Simulation summary

V_O–H complex with a single H in a-InGaZnO4 (quenched at 3 K/ps) (site-averaged value) was studied in DD-PBE0 (remark: a learned potential made the glass; not checked against measurements; leaves out sites that trap nothing, so probably too deep for the whole film; some of its traps are shallow in r2SCAN, and may ionise in a larger cell), where its transition level below conduction band (+1/-1) equals -0.35 eV and its transition level below conduction band (+1/-1, after any downhill hop at each charge) equals -0.46 eV.
Within HSE06 on r2SCAN geometries, an O atom (bonded to 3 Ga and 1 Zn; 3.77 Å from the defect) at an O vacancy holding two H (charge +2; as one H on metal and a hydroxyl; the missing O was bonded to 1 In, 1 Ga and 2 Zn; nearest metals Ga at 1.7 Å, Zn at 2.1 Å, Zn at 2.3 Å, In at 2.8 Å and Ga at 3.5 Å) in amorphous In-Ga-Zn oxide (In:Ga:Zn = 1:3:2) (remark: such values missed their lab check; a learned potential made the glass) is found to have a quadrupole coupling C_Q of ¹⁷O of 3.61 MHz.
an isolated pair of neutral Br and Y atoms (lowest electronic state found, spin-unrestricted) was studied in scalar-relativistic r2SCAN, where its expectation value of S² (2.2 Å apart) equals 0.00.
Within r2SCAN meta-GGA, ZnO (P63mc) with La on 6.25% of the Zn sites (2.6×10²¹ cm⁻³) (periodic array of neutral dopants, at the undoped r2SCAN lattice, no spin-orbit coupling) (remark: not checked against measurements) is found to have a shift on doping of the lowest level into which the valence band edge splits of -0.573 eV, a spectral weight of the lowest level into which the valence band edge splits of 9 %, a shift on doping of the second-lowest level into which the valence band edge splits of 0.043 eV and a spectral weight of the second-lowest level into which the valence band edge splits of 74 %.
Within HSE06 on r2SCAN geometries, an In atom (bonded to 6 O; 3.60 Å from the defect) at interstitial H (charge -1; as H on metal; nearest metals Zn at 1.6 Å, Zn at 1.9 Å, Zn at 2.8 Å, Zn at 3.0 Å and In at 3.1 Å) in a-InGaZnO (In:Ga:Zn = 2:1:3) (remark: such values missed their lab check, which had only other elements; a learned potential made the glass; the structure isn't a minimum in HSE06; usually not the lowest form at this charge; the sign means little, as η is near 1) is found to have a quadrupole coupling C_Q of ¹¹⁵In of 318 MHz.
A Ga atom (neighbours O at 1.89, 1.90, 1.90 and 2.00 Å; H at 1.69 Å; nearest metal Ga at 2.87 Å; 1.69 Å from the defect) at an O vacancy holding one H (charge -1; as H on metal; the missing O was bonded to 1 In and 2 Ga; nearest metals Ga at 2.0 Å, In at 2.1 Å, Ga at 2.2 Å, Ga at 2.6 Å and Ga at 3.4 Å) in a-InGaZnO (In:Ga:Zn = 2:3:1) was studied in r2SCAN meta-GGA (remark: such values missed their lab check; a learned potential made the glass; it may ionize in a larger cell; metals trap two of the electrons, and in HSE06 such forms are almost never as stable as charge +1), where its quadrupole coupling C_Q of ⁷¹Ga equals 17.9 MHz and its field-gradient asymmetry η equals 0.32.
F2 on Si0.5Ge0.5(100)-(2×1):Cl, one Cl on every dimer atom (coverage 0.82 per nm², reacted: split into 2 × F (on Si), 1 F-F bond opened) was studied in ωB97M-V//r2SCAN+rVV10 (remark: not checked against measurements; one random arrangement of the alloy; other products may be lower), where its reactive adsorption energy from the gas (negative if exothermic) equals -7.18 eV.
An In atom (bonded to 6 O; 3.37 Å from the defect) at interstitial H (charge -1; as H on metal; nearest metals Zn at 1.6 Å, Zn at 1.9 Å, In at 2.9 Å, Zn at 3.0 Å and Zn at 3.0 Å) in amorphous In-Zn oxide (In:Zn = 1:3) was studied in LAK on r2SCAN geometries (remark: such values missed their lab check, which had only other elements; a learned potential made the glass; usually not the lowest form at this charge), where its quadrupole coupling C_Q of ¹¹⁵In equals 267 MHz.
Sc-doped Σ3 (111)[1-10] symmetric tilt grain boundary of fcc Cu (Γ = 1/0.66 atoms/nm²) was studied in RPBE (remark: only its sign in r2SCAN was checked against measurements), where its Rice-Wang change in the work of separation per solute atom (negative if embrittling) (solute at its most stable site on either fracture surface) equals -0.29 eV.
Within optB88-vdW//r2SCAN+rVV10, the reaction C3H9OSi* + H* → C3H10OSi at a full inhibitor layer of (dimethylamino)trimethylsilane (bound by SiMe3(NMe2) + H* → SiC3H9* + C2H7N; 0.7 per nm²) on methylated a-SiO2 (SiOCH model) with 2.8 Si-CH3 and 1.4 OH per nm² (in-plane cell area 1.45 nm²) (remark: r2SCAN+rVV10 missed its lab check on layers' densities and losses; from a constrained structure, not a true saddle; one patch of a glass that a learned potential made; the products lie above the transition state; the saddle may be that of another motion; the slab may have a lower form) is found to have an activation barrier of 5.29 eV.
Within r2SCAN+rVV10, one H2 molecule in amorphous TiSi2O6 (at one cell's bottleneck, in a ring of 1 Ti, 7 Si and 8 O atoms, centred 1.78 Å from the nearest atom of the undisturbed glass, closest contact H to O 2.24 Å, at the transition state) (remark: a learned potential made the glass) is found to have a Bader charge of the molecule of 0.00 e, a bond length in the molecule of 0.739 Å, a largest displacement of an atom of the glass of 0.98 Å and a strain energy of the glass of 0.15 eV.
Within r2SCAN meta-GGA, a freestanding 1.5-nm-diameter nanowire oriented along the [100] direction of nickel monosilicide (NiSi) (Pnma) (76-atom Ni38Si38 repeat unit) is found to have a share of the bulk's bonds lost in the ideal cut (bonds of up to 2.72 Å) of 14 % and a share of undercoordinated atoms in the ideal cut of 47 %.
Within vdW-DF2, TiN(111) with a full layer of O in place of the next N layer, with adsorbed HfCl4 (coverage 1.08 per nm², reacted: split into HfCl3 (on O) and Cl (on Ti), 1 Hf-Cl bond opened) (remark: not checked against measurements; an idealized termination; other products may be lower) is found to have a reactive adsorption energy from the gas (negative if exothermic) of -1.84 eV.
the unimolecular decomposition of SnOF(g) to SnO(g) and F(g) was studied in r2SCAN-D4//ωB97X-D3(BJ) (remark: not checked against measurements), where its bond dissociation energy at 0 K equals 3.16 eV.
Within ωB97M-V/SMD//B3LYP-D4 with no outer waters, aqueous-phase [RuF(OH)2(H2O)3] (six-coordinate octahedral, total spin 1/2) is found to have an intrinsic atomic orbital charge on Ru of 1.36 e, an intrinsic atomic orbital charge on the F ligand of -0.75 e, a mean intrinsic atomic orbital charge per water ligand of 0.17 e, a mean intrinsic atomic orbital charge per hydroxide ligand of -0.57 e, an intrinsic atomic orbital charge on the most positive H of 0.437 e and a spin population on Ru of 0.86.
Within RPBE ΔSCF on r2SCAN+rVV10 geometries, a Cl atom (in Cl3Nb; bonded to Nb; Cl-Nb 2.33 Å) of reacted NbCl5 (split into Cl3Nb (on Al and Ru) and 2 × Cl (on Al and Ru)) on bare (110) face of RuAl (coverage = 1.00/nm2) (remark: not checked against measurements; other products may be lower) is found to have a core-level Cl 2p3/2 binding-energy shift (relative to Cl bonded to Nb in gaseous NbCl5, the mean over its unlike such atoms, after adding the adsorbate-free surface's work function) of -2.46 eV.
A Ga atom (bonded to 4 O at 1.80 to 1.88 Å) in a-InGaZnO (In:Ga:Zn = 3:1:2) (sample 5, generated by quenching, no defect introduced) was studied in HSE06 on r2SCAN geometries (remark: such values missed their lab check; a learned potential made the glass), where its quadrupole coupling C_Q of ⁷¹Ga equals 16.1 MHz.
The reaction [C4H7O]* + Ru(PhEt)(Et-chd) → [C4H7O]Ru(PhEt)* + Et-chd (Ru(PhEt)(Et-chd) = (1-ethyl-1,4-cyclohexadiene)(ethylbenzene)ruthenium) at a full inhibitor layer of butanal (bound by butanal → C4H7O* + ½ H2; 3.8 per nm²) on bare Ru(0001) surface (1.57 nm² surface unit cell, gas-phase pressure of 10 Pa) was studied in transition-state theory on r2SCAN+rVV10 (remark: not checked against measurements; from a constrained structure, not a true saddle; with estimated vibrations), where its log10 of the net rate per site in s⁻¹, ignoring competing reactions (150 °C) equals -15.3, its log10 of the net rate per site in s⁻¹, ignoring competing reactions (250 °C) equals -12.5 and its log10 of the net rate per site in s⁻¹, ignoring competing reactions (350 °C) equals -10.5.
Within PBEsol ΔSCF on r2SCAN geometries, a F–C defect pair (F_O–C_O) in ordered Hf0.5Zr0.5O2 (Pc) (polar orthorhombic phase, Hf and Zr in alternate (001) planes, charge -1, on the O site with 2 Hf at 2.12 to 2.24 Å and 2 Zr at 2.15 to 2.26 Å and the O site with 2 Zr at 2.03 to 2.16 Å and 1 Hf at 2.13 Å, atom: C with 2 Zr at 2.10 to 2.15 Å, 2 Hf at 2.11 to 2.15 Å, 1 F at 2.59 Å and 2 O at 2.64 to 2.66 Å, part of the defect) (remark: such values missed their lab check) is found to have a core-level C 1s binding-energy shift (relative to C on O's site at charge -2) of 0.23 eV.
the gas-phase reaction Al(CH3)3 + Si(OH)2(OSiH3)2 → Al(OSi(OH)(OSiH3)2)(CH3)2 + CH4 (second reactant: a molecular model of a geminal silanol; surface modeled: silica) was studied in ωB97X-D3(BJ), where its activation entropy at 298 K and 1 bar (from separated reactants, singlet path) equals -185.4 J/(mol K) and its zero-point contribution to the activation enthalpy (from separated reactants, singlet path) equals -2.0 kJ/mol.
Within r2SCAN ΔSCF on r2SCAN+rVV10 geometries, a surface W atom (bonded to H and 10 W; level with the adsorbate-free surface's top heavy atom; one of 2 alike) beside reacted Ti(NMe2)4 (split into C8H23N4Ti (on W) and H (on W)) on bare W(110) (coverage 0.88 per nm²) (remark: its lab check passed, but had no case like this; other products may be lower) is found to have a core-level W 4f7/2 binding energy (from the Fermi level, calibrated to one measured line) of 31.13 eV, a core-level W 4f7/2 binding-energy shift (relative to the substrate's own line) of -0.27 eV, an initial-state part of the W 4f7/2 shift (relative to the substrate's own line) of -0.09 eV and a final-state (screening) part of the W 4f7/2 shift (relative to the substrate's own line) of -0.18 eV.
Within r2SCAN+rVV10, the band of the skeletal bend at Ge bonded to two F and four O (mixed with the symmetric Ge-F stretch of F bonded to two Ge; 3 modes per cell) on fluorinated rutile GeO2(110), with 5.6 terminal F and 5.6 bridging F per nm² (1.1 nm² per periodic cell) (remark: such values missed their lab check in r2SCAN+rVV10) is found to have a harmonic wavenumber (intensity-weighted mean) of 541 cm-1.
Co(EtCp)2 adsorbed on Al/Co-terminated CoAl(110) precovered with 1.9 CH3CH(CH2)CH3 per nm² (slab cell with a surface area of 1.6 nm²) was studied in r2SCAN+rVV10//rev-vdW-DF2 (remark: the same calculation in rev-vdW-DF2 missed its lab check on clean surfaces; the energy of spin polarization is rev-vdW-DF2's; the program warned about an electronic state; the slab's lower magnetic state isn't used), where its adsorption energy (negative if bound) equals -1.44 eV and its change in adsorption energy from the clean surface (positive if weaker) equals 0.36 eV.
RhCl3(ad) + SiCl3(ad) → RhCl2(ad) + SiCl4(ad) on RhSi(011) (MnP prototype, Si termination, b < a < c) was studied in rev-vdW-DF2 (remark: further bonds break past the saddle), where its Rh-Cl distance in the transition state (breaking bond) equals 3.17 Å, its Cl-Si distance in the transition state (forming bond) equals 2.42 Å, its magnitude of the transition state's imaginary frequency (rigid slab) equals 144 cm-1, its net Bader charge on the adsorbate in the transition state equals -1.87 e and its zero-point correction to the forward barrier equals -0.02 eV.